First-principles data

Calculations on one Kr atom in a-TiSi<sub>2</sub>O<sub>6</sub> (at one cell's bottleneck, in a ring of 2 Ti, 4 Si and 6 O atoms, centred 1.86 Å from the nearest atom of the undisturbed glass, closest contact Kr to O 2.73 Å) with r²SCAN+rVV10 (remark: a learned potential made the glass) yield a length of the diffusive jump over the energy barrier of 6.5 angstrom, a largest net atomic displacement in the glass network on barrier crossing of 0.6 angstrom, a migration energy E<sub>m</sub> for that individual jump from its shallower side, computed with coarser settings of 1.00 eV and a barrier height of that single hop above the lower of its two minima, at coarser numerical settings of 2.25 eV. With transition-state theory with Eckart tunneling on ωB97M-V//ωB97X-D3(BJ), we obtain for the gas-phase oxidative-addition pathway from PtCl₂(CO)₂ + GeH₄ to PtH(GeH₃)Cl₂(CO)₂ (remark: this method missed its lab check on rates; may be far slower at low pressure) a base-10 logarithm of the limiting high-pressure rate constant k<sub>∞</sub> in cm³ molecule⁻¹ s⁻¹ at 100 °C of -23.6, a base-10 logarithm of the limiting high-pressure rate constant k<sub>∞</sub> in cm³ molecule⁻¹ s⁻¹ at 200 °C of -21.3, a base-10 logarithm of the limiting high-pressure rate constant k<sub>∞</sub> in cm³ molecule⁻¹ s⁻¹ at 300 °C of -19.8 and a base-10 logarithm of the limiting high-pressure rate constant k<sub>∞</sub> in cm³ molecule⁻¹ s⁻¹ at 400 °C of -18.7. Calculations on initially bare 4H-SiC(11-20), after adsorbing 3.7 I per nm² (1.07 nm² cell) with HSE06//r²SCAN+rVV10 (remark: r2SCAN+rVV10 missed its lab check on level shifts) yield a valence band edge of the top half of the slab, referenced to the vacuum level of -5.65 eV and a local LUMO energy in the slab's upper half (vacuum level as zero) of -4.14 eV. Calculations on O interface diffusion at the W(110) ∥ TiN(111) CSL interface (N termination) (matched at 14:13 surface cells, rotated by 0.8°, TiN strained by 0.8% and -2.2%) with DFT-r2SCAN (remark: this method missed its lab check; an idealized interface) yield a ΔE for moving the solute from its most stable bulk W site to the segregation site (negative = downhill) of -2.77 eV. Calculations on a nearest-neighbor Al<sub>Hf</sub>–Al<sub>Hf</sub> pair in monoclinic HfO<sub>2</sub> (P2<sub>1</sub>/c, No. 14) (charge -1, spin 1/2, about C1 symmetry, nucleus: Hf with 7 O at 2.03 to 2.32 Å, 4.81 Å from the atom with the most spin) with DD-PBE0 on HSE06 geometries (remark: this charge is never the stable one; the isotropic part lacks core polarization) yield an A<sub>iso</sub>(¹⁷⁷Hf) of 1.47 MHz and a ¹⁷⁷Hf anisotropic hyperfine parameter b (A∥ = a + 2b) of 0.27 MHz. Calculations on O on C's site with added H near the interface of nitrided SiO2 on the polar faces of 4H-SiC (6.8 Å into the 4H-SiC from interface 1, the Si face, (0001), of 4H-SiC against nitrided SiO2) with HISS (remark: one site in one model; shallow levels aren't counted; the passivant doesn't stay bonded at the defect) yield a lowest-formation-energy charge state with the Fermi level at the valence band edge of 4H-SiC of 3 e and a stable defect charge in the n-type limit (E<sub>F</sub> = E<sub>CBM</sub>) of 4H-SiC of -1 e. Calculations on an isolated [110] nanowire with a diameter of 1.18 nm, made of Os<sub>2</sub>Al<sub>3</sub> (I4/mmm, No. 139) (35 atoms per repeat, as Al21Os14) with RPBE on rescaled r²SCAN geometries (remark: this method missed its lab check on elements' work functions; partly reconstructed from the ideal cut) yield an electron work function of 4.18 eV. With CCSD(T)//ωB97X-D3(BJ), we obtain for the gas-phase dissociation BCl2(OSiMe3) → BCl2 + OSiMe3 (remark: not checked against measurements) a bond dissociation energy (BDE) at 0 K of 6.56 eV. Calculations on the (0001) face of TaSi<sub>2</sub> (P6<sub>2</sub>22, No. 180) (C40 structure, 19.7 Å slab, relaxed in the 1×1 cell, cut between atomic planes 2.19 Å apart, with Ta and Si outermost on both sides, for the outermost Si atom) with DFT-r2SCAN yield an atomic displacement along the outward surface normal from the bulk-truncated position of 0.09 angstrom, a displacement parallel to the surface from the ideal bulk site of 0.13 angstrom, a partial charge from Bader analysis of -0.42 e and a nearest-neighbor Si-Si distance of 2.621 angstrom. With LAK on r²SCAN geometries, we obtain for an In atom (bonded to 5 O; 2.47 Å from the defect) at an O vacancy holding two H (charge +2; as one H on metal and a hydroxyl; the missing O was bonded to 2 In and 2 Zn; nearest metals Zn at 1.9 Å, In at 2.1 Å, Zn at 2.6 Å, In at 3.0 Å and In at 3.6 Å) in amorphous indium-zinc oxide (1:1 In:Zn) (remark: such values missed their lab check, which had only other elements; a learned potential made the glass) a C_Q(¹¹⁵In) of -145 MHz. With DFT-HSE06, we obtain for an O vacancy with Mg in place of Hf beside it near the interface of amorphous HfO2 on amorphous SiO2 (1.2 Å into the amorphous HfO2 from interface 1) (remark: one site in one model) a total spin magnetic moment (q = 0) of 0.00 Bohr magnetons. Calculations on the band of the symmetric Ru-Si stretch of SiH bonded to three Ru (mixed with the wag of H bonded to Ru and Si; one mode per cell) at the reacting site before the step Cl* + SiH3* → SiH3Cl (earlier: SiH3Cl dissociates at its bond to Cl) on Ru(0001) (clean) (1.0 nm² cell) with r²SCAN+rVV10 (remark: such values missed their lab check in r2SCAN+rVV10) yield a harmonic frequency ω of 409 cm^-1.